First-principles data

* Ba3PbCa4Te8 (I4/mmm): HSE06 V/N 37.3 Å³/atom
* orthorhombic SbSc4Te3 (Cmmm, no. 65), neutral vacancy on the Sc sublattice (VSc) (next to 1 Sb and 5 Te), 32-atom simulation cell, with respect to the elemental phases: PET-OMat-S (machine-learned potential) formation energy E_f 0.21 eV
* cubic MgRh2Si (110) (Fm-3m, no. 225), thickness t = 4.2 Å: LDA (remark: doubtful) near-Fermi-level density of states (DOS, window half-width ≈ 0.2 eV) 0.486 states/eV per atom
* naquite (iron monosilicide), Cu substitutional on Si (CuSi), site fraction 1/16: r2SCAN (remark: doubtful: the cells may be in different spin or electronic states, so their differences needn't come from the stated change) ΔE_sub 1.31 eV
* As2CuZr6, film with its surfaces parallel to the (10-10) planes, ≈13-Å-thick layer with the outermost Zr substituted by Ti, indices in the ordered crystal's lattice basis: r2SCAN (remark: doubtful) work function Φ 3.55 eV
* tetragonal GeSY (101) (P4/nmm, no. 129), thickness t = 10.3 Å: r2SCAN work function Φ 4.33 eV
* tetragonal Co2CuTe4 (I4_1/amd, no. 141): r²SCAN+rVV10 near-Fermi-level density of states (DOS, window half-width ≈ 0.4 eV) 0.337 states/eV per atom
* hexagonal AuC2Hf4P (11-20) (P-6m2, no. 187), thickness t = 8.3 Å: PBEsol work function Φ 3.81 eV